{"formula": "a-In–Ga–Zn–O with cation ratio In:Ga:Zn = 4:1:1", "case": "O atom (bonded to 2 In, 1 Ga and 1 Zn; 3.11 Å from the defect) at interstitial H (charge -1; as H on metal; nearest metals Zn at 1.6 Å, In at 2.4 Å, Ga at 2.9 Å, In at 3.0 Å and In at 3.0 Å)", "xc": "r2SCAN", "remark": "not checked against measurements; a learned potential made the glass; usually not the lowest form at this charge; without the cell's charged background, about 0.2 eV higher per unit of positive charge; with the core hole its sign may differ", "initial-state O 1s core-level binding energy shift relative to the O average in the defect-free film [eV]": -0.08, "change in the atom's initial-state O 1s binding energy on introducing the defect [eV]": 0.28}
{"formula": "Ti-site co-substituted α-PbO₂-type TiO₂ (2 In + 1 Mo, 16-f.u. cell)", "case": "lowest-energy config. found, stress σ = 0", "xc": "PBEsol", "remark": "the same calculation in r2SCAN+rVV10 missed its lab check; the rutile cell can't hold a distortion that may lower it; these methods wrongly put other TiO2 phases below rutile; the α-PbO2-type cell's phonons weren't tested", "energy difference ΔE relative to the rutile structure [meV per formula unit]": -40.5}